crystal  theory  result
cubic CdTe(110) covered by antiferroelectric PbZrO₃(100)  r²SCAN+rVV10 with HSE06 band edges  valence offset (film less substrate) -0.37 eV; conduction offset (film less substrate) 1.87 eV
Pnma YCuS2(101) on C2/c Bi2Se3O10(100)  r²SCAN+rVV10 with HSE06 band edges  valence offset (film less substrate) 3.37 eV